First-principles data

compound	space group	case	method	remark	H-P bond distance at the defect in the 64-site cell with one k-point [Å]	interatomic distance d_P–P from the defect P, averaged over 3 adjacent P atoms (single-k-point calculation, 64-site supercell) [Å]
zinc-blende InP	F-43m	P on In's site next to interstitial H, charge +1, C3v symmetry	HSE06 at r2SCAN's lattice	further local modes may be missing	1.427	2.273